formula & space group & method & remark & result \\
\hline
CmI$_{2}$Br & C2/m & r2SCAN+rVV10 & - & volume 42.2 Å³/atom \\
Pd$_{14}$InBi intermetallic & P4/mmm & r2SCAN meta-GGA & - & C11 228 GPa; C12 112 GPa; C13 160 GPa; C33 192 GPa; C44 72.3 GPa; C66 25.3 GPa \\
CaPd$_{3}$Si$_{2}$ (calcium palladium silicide) & Imma & r2SCAN meta-GGA & - & computed VBM–CBM gap 0.00 eV \\
Fe$_{4}$RhPt intermetallic & Cmmm & r2SCAN meta-GGA & metallic, and in good metals electrons carry most of the heat & B/G ratio 2.54; longitudinal sound velocity 5.26 km s⁻¹; transverse speed of sound 2.67 km s⁻¹; average speed of sound 2.99 km s⁻¹; Debye temp. 379 K; minimum lattice thermal conductivity 1.1 W/mK \\
RhSnBi intermetallic & F$\bar{4}$3m & r2SCAN meta-GGA & - & interband ε$_{2}$ at 3 eV 12; interband ε$_{2}$ at 5 eV 8.0 \\
RbCuRhCl6 & C2 & r2SCAN+rVV10 shifted to the HSE06 gap & - & computed energy difference ΔE (absorption onset minus band gap) 0.07 eV; absorption threshold for vertical transitions at α = 10 μm⁻¹ 2.90 eV; direct absorption coefficient at 589 nm 0.00 per μm; theoretical maximum power conversion efficiency of a 0.5 μm thick solar cell from direct absorption 10.7 % \\
CaAuSn$_{2}$ intermetallic & Cmcm & r2SCAN meta-GGA & - & Bader partial charge averaged over Ca sites 1.38 e; Bader partial charge averaged over Au sites -1.14 e; Bader partial charge averaged over Sn sites -0.12 e \\
CaBi3Se6 & P21/m & r2SCAN+rVV10 & - & N(E$_{F}$) including spin-orbit coupling 0.38 per eV per atom \\
NaAgIn2S4 & I-4 & r2SCAN+rVV10 & - & computed minimum vertical gap between the valence and conduction bands 1.55 eV \\
Ti$_{3}$V intermetallic & Cmcm & r2SCAN meta-GGA & - & volume 16.9 Å³/atom \\
CsRb$_{2}$Au$_{3}$Sb$_{2}$ (cesium rubidium gold antimonide) & R$\bar{3}$m & r2SCAN+rVV10 & - & m$_{h}$* (ab plane) 0.69 m₀; effective hole mass along the crystallographic c axis 0.35 m₀ \\
CaMg$_{2}$(PO$_{4}$)$_{2}$ & P$\bar{3}$ & r2SCAN meta-GGA & - & formation energy -2.92 eV/atom \\